Compound; Case; Theory; Remark; Result
bilayer of GaSe-type GaInS2 (S-In-Ga-S from the bottom) on HfSe2 in AbC CbbC stacking; sites lettered from the bottom, anions in capitals, strained to a common lattice; DFT (LDA); not checked against measurements; "energy relative to AbC AccA stacking 68.81 meV per unit cell; interlayer spacing d (between the facing atomic planes) 3.528 Å; electrostatic potential difference (vacuum above minus vacuum below) 456.5 mV"
antiparallel bilayer of GaSe-type AlSe on HfSe2 with its upper layer shifted 5/6 of the cell's long diagonal from AbC CbbC stacking; sites lettered from the bottom, anions in capitals, strained to a common lattice, AbC AccA is at 1/3; r2SCAN+rVV10; not checked against measurements; "energy relative to AbC AccA stacking 45.63 meV per unit cell; interlayer spacing d (between the facing atomic planes) 3.597 Å; electrostatic potential difference (vacuum above minus vacuum below) 88.2 mV"
AP-AlS/PtS2 with GaSe-type AlS above PtS2, AbC BaaB stacking; sites lettered from the bottom, anions in capitals, strained to a common lattice; rev-vdW-DF2; not checked against measurements; "energy relative to AbC AccA stacking 3.59 meV per unit cell; interlayer spacing d (between the facing atomic planes) 3.042 Å; electrostatic potential difference (vacuum above minus vacuum below) 164.0 mV; interlayer shear phonon frequency with the layers treated as rigid 19.6 cm^-1; rigid-layer breathing mode frequency 36.0 cm^-1"
bilayer of GaSe-type Ga2SeTe (Se-Ga-Ga-Te from the bottom) on SnSe2 midway between AbC AccA and AbC BaaB stacking; sites lettered from the bottom, anions in capitals, strained to a common lattice; rev-vdW-DF2; "not checked against measurements; rough, as the gap is nearly or fully closed; sensitive to the choice of valence shells"; "energy relative to AbC AccA stacking 17.80 meV per unit cell; interlayer spacing d (between the facing atomic planes) 3.195 Å"